First-principles data

DFT-PBEsol predicts that the (111) surface of Fe3As [Pm-3m] (8.3 Å film) has an electronic DOS in a window of about ±0.2 eV centered on the Fermi energy of 0.959 states/eV per atom, a spin polarization ratio near the Fermi energy of -8.26 %, a largest local spin magnetic moment μ$_{spin}$ of 2.309 Bohr magnetons, a magnetocrystalline anisotropy energy (positive for an easy axis) of 0.027 meV/atom, a magnetocrystalline anisotropy energy per unit film area (positive for an easy axis) of 0.314 mJ/m² and an orbital moment of the most magnetic element of 0.054 Bohr magnetons.
rev-vdW-DF2 predicts that an ultrathin sheet of vanadium disulfide (VS$_{2}$) [Cmce, No. 64] (4-layer-thick film) has an electronic DOS in a window of about ±0.2 eV centered on the Fermi energy of 0.567 states/eV per atom, a spin polarization ratio near the Fermi energy of -34.24 % and a largest local spin magnetic moment μ$_{spin}$ of 0.747 Bohr magnetons.
DFT (LDA) predicts that MnCoNi$_{2}$(100) surface [I4/mmm, No. 139] (t$_{film}$ = 3.5 Å) has an electronic DOS in a window of about ±0.2 eV centered on the Fermi energy of 1.326 states/eV per atom, a spin polarization ratio near the Fermi energy of -64.37 % and a largest local spin magnetic moment μ$_{spin}$ of 3.877 Bohr magnetons.
DFT-PBEsol gives AuAl(100) surface [Pnma, No. 62] (t$_{film}$ = 12.4 Å) (remark: doubtful) an electronic DOS in a window of about ±0.2 eV centered on the Fermi energy of 0.378 states/eV per atom.
DFT (r2SCAN) gives CaPdAgSi$_{2}$ [I$\bar{4}$m2, No. 119] an electronic DOS in a window of about ±0.2 eV centered on the Fermi energy of 0.413 states/eV per atom.
r2SCAN-L predicts that a slab cut parallel to the (100) plane of TiNb$_{2}$Ga$_{2}$ (thickness ≈ 14 Å, indices referred to the ordered cell) (remark: doubtful: the cells may be in different spin or electronic states, so their differences needn't come from the stated change) has an electronic DOS in a window of about ±0.2 eV centered on the Fermi energy of 0.968 states/eV per atom.
r2SCAN+rVV10 predicts that the (010) surface of HfTiNi2 [P21/m] (7.9 Å film) has an electronic DOS in a window of about ±0.2 eV centered on the Fermi energy of 0.828 states/eV per atom.
DFT-PBEsol gives Ti$_{2}$TaZn$_{6}$(10$\bar{1}$0) surface [P6/mmm, No. 191] (t$_{film}$ = 6.3 Å) an electronic DOS in a window of about ±0.2 eV centered on the Fermi energy of 1.155 states/eV per atom.
DFT (r2SCAN) predicts that the (001) surface of FePd3Cu [Cmcm] (5.8 Å film) has an electronic DOS in a window of about ±0.2 eV centered on the Fermi energy of 0.568 states/eV per atom, a spin polarization ratio near the Fermi energy of -56.37 % and a largest local spin magnetic moment μ$_{spin}$ of 3.475 Bohr magnetons.
r2SCAN+SOC predicts that Mg$_{2}$AuAg [Fm$\bar{3}$m, No. 225] has an electronic DOS in a window of about ±0.2 eV centered on the Fermi energy of 0.262 states/eV per atom and an average band velocity magnitude at E$_{F}$ of 12.67 10⁵ m/s.
DFT (r2SCAN) predicts that MgHfAs$_{2}$ [R3m, No. 160] has an electronic DOS in a window of about ±0.2 eV centered on the Fermi energy of 0.191 states/eV per atom and an average band velocity magnitude at E$_{F}$ of 5.974 10⁵ m/s.
DFT-PBEsol gives CsCl-type LaAg(110) surface (t$_{film}$ = 13.3 Å) an electronic DOS in a window of about ±0.2 eV centered on the Fermi energy of 1.176 states/eV per atom.
r2SCAN+SOC gives AgSn$_{2}$Sb(11$\bar{2}$0) surface [R$\bar{3}$m, No. 166] (t$_{film}$ = 8.4 Å) (remark: doubtful) an electronic DOS in a window of about ±0.2 eV centered on the Fermi energy of 0.461 states/eV per atom.
DFT-PBEsol gives HoIn$_{3}$ [Pm$\bar{3}$m, No. 221] an electronic DOS in a window of about ±0.2 eV centered on the Fermi energy of 2.129 states/eV per atom, an average band velocity magnitude at E$_{F}$ of 1.767 10⁵ m/s, a spin polarization ratio near the Fermi energy of -76.38 % and a largest local spin magnetic moment μ$_{spin}$ of 3.598 Bohr magnetons. Experimentally, it has an ordered moment of 9 μB (for Ho, 4.2 K).
hybrid DFT (HSE06) predicts that MgSc$_{4}$Al$_{5}$(110) surface [P4/mmm, No. 123] (t$_{film}$ = 4.5 Å) has an electronic DOS in a window of about ±0.2 eV centered on the Fermi energy of 0.545 states/eV per atom.
hybrid DFT (HSE06) predicts that Zr$_{2}$CoGe(001) surface [P2$_{1}$/m, No. 11] (t$_{film}$ = 6.9 Å) has an electronic DOS in a window of about ±0.2 eV centered on the Fermi energy of 0.577 states/eV per atom.
r2SCAN+D3(BJ) gives Al$_{12}$Si(001) surface [Im$\bar{3}$, No. 204] (t$_{film}$ = 11.4 Å) an electronic DOS in a window of about ±0.2 eV centered on the Fermi energy of 0.399 states/eV per atom.
hybrid DFT (HSE06) predicts that ScTiGe$_{4}$(010) surface [Amm2, No. 38] (t$_{film}$ = 5.6 Å) has an electronic DOS in a window of about ±0.2 eV centered on the Fermi energy of 0.504 states/eV per atom.
hybrid DFT (HSE06) predicts that Sc$_{6}$NiZn$_{5}$(010) surface [Cmmm, No. 65] (t$_{film}$ = 13.9 Å) has an electronic DOS in a window of about ±0.2 eV centered on the Fermi energy of 0.485 states/eV per atom.
TASK gives CdSn4Te5 [I4] an electronic DOS in a window of about ±0.2 eV centered on the Fermi energy of 0.078 states/eV per atom.
SCAN+rVV10 gives the (11-20) surface of HfZrSbAs [P-6m2] (9.7 Å film) an electronic DOS in a window of about ±0.2 eV centered on the Fermi energy of 0.465 states/eV per atom.
hybrid DFT (HSE06) predicts that TiBi$_{4}$(100) surface [P4/mcc, No. 124] (t$_{film}$ = 13.9 Å) (remark: doubtful) has an electronic DOS in a window of about ±0.2 eV centered on the Fermi energy of 0.592 states/eV per atom.
DFT (r2SCAN) gives SrRuRhP$_{2}$(100) surface [I$\bar{4}$m2, No. 119] (t$_{film}$ = 5.9 Å) an electronic DOS in a window of about ±0.2 eV centered on the Fermi energy of 0.674 states/eV per atom.
HISS predicts that TiTa$_{2}$Nb$_{2}$(110) surface [C2/m, No. 12] (t$_{film}$ = 4.3 Å) has an electronic DOS in a window of about ±0.2 eV centered on the Fermi energy of 0.934 states/eV per atom.